DFT results

According to GGA-PBEsol, MgSc3In2 (space group P-3m1) has an elastic constant C33 of 160.2 GPa, an elastic constant C44 of 27.84 GPa, a Poisson's ratio (Hill average) of 0.307, a longitudinal speed of sound in a polycrystal of 4.683 km/s, a transverse speed of sound in a polycrystal of 2.470 km/s and an elastic Debye temperature of 295.0 K. According to GGA-PBEsol, Sc6RuGe2 (space group P-62m) has an elastic constant C33 of 127.9 GPa, an elastic constant C44 of 63.33 GPa, a Poisson's ratio (Hill average) of 0.269, a longitudinal speed of sound in a polycrystal of 5.674 km/s, a transverse speed of sound in a polycrystal of 3.189 km/s and an elastic Debye temperature of 390.4 K. According to GGA-PBEsol, Ti4CrGa3 (space group I4/mmm) has an elastic constant C33 of 149.4 GPa, an elastic constant C44 of 90.88 GPa, a Poisson's ratio (Hill average) of 0.383, a longitudinal speed of sound in a polycrystal of 5.481 km/s, a transverse speed of sound in a polycrystal of 2.390 km/s and an elastic Debye temperature of 328.2 K. At the GGA-PBEsol level, Hf2WAl3 (space group R-3m) shows an elastic constant C33 of 286.4 GPa, an elastic constant C44 of 110.3 GPa, a Poisson's ratio (Hill average) of 0.233, a longitudinal speed of sound in a polycrystal of 5.312 km/s, a transverse speed of sound in a polycrystal of 3.135 km/s and an elastic Debye temperature of 400.6 K.